Simulation summary

TASK on r2SCAN geometries gives GaP (F-43m) with Be on 6.25% of the Ga sites (1.5×10²¹ cm⁻³) (periodic array of neutral dopants, at the undoped r2SCAN lattice, no spin-orbit coupling) (remark: not checked against measurements) an impurity scattering potential for holes (rms matrix element times cell volume) at q = 0.81 Å⁻¹ and 0.29 eV from the valence band edge of 22 eV Å³.

DFT-r2SCAN gives AlSb (F-43m) with Zn on 1.56% of the Al sites (2.7×10²⁰ cm⁻³) (periodic array of neutral dopants, at the undoped r2SCAN+rVV10 lattice, no spin-orbit coupling) (remark: not checked against measurements) an impurity scattering potential for holes (rms matrix element times cell volume) at q = 0.44 Å⁻¹ and 0.16 eV from the valence band edge of 55 eV Å³.

LAK on r2SCAN geometries gives Mg-substituted AlSb (F-43m, 1.56% Mg occupancy on the Al site, 2.7×10²⁰ cm⁻³) (without spin-orbit coupling, r2SCAN+rVV10 cell size and shape kept as before doping, periodically spaced neutral dopants) (remark: not checked against measurements) an impurity scattering potential for holes (rms matrix element times cell volume) at q = 0.44 Å⁻¹ and 0.16 eV from the valence band edge of 50 eV Å³.

TASK on r2SCAN+rVV10 geometries gives phosphorus-doped γ-InSe, R3m, with P substituting for 2% of the Se atoms (3.4×10²⁰ /cm³) (bulk, supercell with neutral dopants, site next to 3 In in the lower (−z) half-layer, fixed undoped r2SCAN+rVV10 lattice, Wyckoff site symmetry 3m, spin-orbit coupling omitted) (remark: not checked against measurements; another form is close in energy, and other methods may prefer it) an impurity scattering potential for holes (rms matrix element times cell volume) at q = 0.62 Å⁻¹ and 0.27 eV from the valence band edge of 260 eV Å³.

DFT-r2SCAN predicts that Ca-substituted InSb (F-43m, 3.12% Ca occupancy on the In site, 4.5×10²⁰ cm⁻³) (without spin-orbit coupling, r2SCAN+rVV10 cell size and shape kept as before doping, periodically spaced neutral dopants) (remark: not checked against measurements) has an impurity scattering potential for holes (rms matrix element times cell volume) at q = 0.48 Å⁻¹ and 0.25 eV from the valence band edge of 53 eV Å³.

DFT-r2SCAN predicts that N-substituted ZnSe (F-43m, 1.56% N occupancy on the Se site, 3.4×10²⁰ cm⁻³) (neutral dopants in a periodic supercell, undoped r2SCAN lattice parameters, without SOC) (remark: not checked against measurements) has an impurity scattering potential for holes (rms matrix element times cell volume) at q = 0.48 Å⁻¹ and 0.13 eV from the valence band edge of 15 eV Å³.

TASK on r2SCAN geometries predicts that InP (F-43m) with Ca on 1.56% of the In sites (3.1×10²⁰ cm⁻³) (periodic array of neutral dopants, at the undoped r2SCAN+rVV10 lattice, no spin-orbit coupling) (remark: not checked against measurements) has an impurity scattering potential for holes (rms matrix element times cell volume) at q = 0.46 Å⁻¹ and 0.16 eV from the valence band edge of 28 eV Å³.

TASK on r2SCAN geometries gives GaP (space group F-43m) doped with Mg to 1.5×10²¹ cm⁻³ (6.25% substitution of Ga) (neutral dopants in a periodic supercell, undoped r2SCAN lattice parameters, without SOC) (remark: not checked against measurements) an impurity scattering potential for holes (rms matrix element times cell volume) at q = 0.81 Å⁻¹ and 0.29 eV from the valence band edge of 55 eV Å³.